r²SCAN+rVV10 predicts that a gain peak (mostly the symmetric Ge-H stretch of GeH3 bonded to Ge) in the infrared difference spectrum (after less before, reacting groups only, field normal to the surface, 20 cm-1 line width) of the step GeH4(g) → GeH3* + H* (at the two atoms of one dimer (bare Ge and bare Ge)) on Si(001)-(2×1):H surface (termination intact outside the sites involved) (slab model with a cell area of 2.4 nm²) (remark: not checked against measurements; this method's intensities are noisy on Si and Ge, and weak ones by twofold or more; the product may have lower forms) has an IR intensity gain per cell, expressed as a single line of equal peak height of 29 km/mol.
r²SCAN+rVV10 gives a gain peak (mostly the antisymmetric C-H stretch of CH3 bonded to Si) in the infrared difference spectrum (after less before, reacting groups only, field normal to the surface, 20 cm-1 line width) of the step O-H* + SiMe3(NMe2) → O-SiMe3* + HNMe2 on dehydrated a-SiO2 with 1.4 free OH groups per nm² and strained, exposed Si atoms (slab model with a cell area of 1.5 nm²) (remark: not checked against measurements; one small patch, and a learned potential made the glass; the product may have lower forms) an IR intensity gain per cell, expressed as a single line of equal peak height of 7.2 km/mol.
r²SCAN+rVV10 gives a gain peak (mostly the scissor of NH2 bonded to Al) in the infrared difference spectrum (after less before, reacting groups only, field normal to the surface, 20 cm-1 line width) of the step N-H* + HfCl4 → N-HfCl3* + HCl on AlN(10-10) passivated with one NH2 group on every outermost Al and one H atom on every outermost N (slab model with a cell area of 0.9 nm²) (remark: not checked against measurements; noisy force constants; the product may have lower forms) an IR intensity gain per cell, expressed as a single line of equal peak height of 23 km/mol.
r²SCAN+rVV10 gives a gain peak (mostly the Ge-H stretch of GeH bonded to three Ge) in the infrared difference spectrum (after less before, reacting groups only, field normal to the surface, 20 cm-1 line width) of the step Ge-H* + Hf(NMe2)4 → Ge-Hf(NMe2)3* + HNMe2 on H–Ge(100)(2×1) with one Ge–H bond per dimer atom (slab model with a cell area of 1.3 nm²) (remark: not checked against measurements; this method's intensities are noisy on Si and Ge, and weak ones by twofold or more; the product may have lower forms) an IR intensity gain per cell, expressed as a single line of equal peak height of 52 km/mol.
r²SCAN+rVV10 gives a gain peak (mostly the O-H stretch of hydrogen-bonded OH bonded to two Al and Hf; the higher in wavenumber of 2 such) in the infrared difference spectrum (after less before, reacting groups only, field normal to the surface, 20 cm-1 line width) of the step O-H* + HfCl4 → O-HfCl3* + HCl on hydroxyl-terminated α-Al2O3(0001) (15.3 μ-OH/nm²) (slab model with a cell area of 1.4 nm²) (remark: not checked against measurements; the product may have lower forms) an IR intensity gain per cell, expressed as a single line of equal peak height of 5.2 km/mol.
r²SCAN+rVV10 gives a gain peak (mostly the antisymmetric deformation of CH3 bonded to Si; the higher in wavenumber of 2 such) in the infrared difference spectrum (after less before, reacting groups only, field normal to the surface, 20 cm-1 line width) of the step O-H* + SiMe3Cl → O-SiMe3* + HCl on hydroxylated m-HfO2(-111) with 2.3 terminal and 2.3 bridging OH groups per nm² (slab model with a cell area of 1.3 nm²) (remark: not checked against measurements; the product may have lower forms) an IR intensity gain per cell, expressed as a single line of equal peak height of 2.3 km/mol.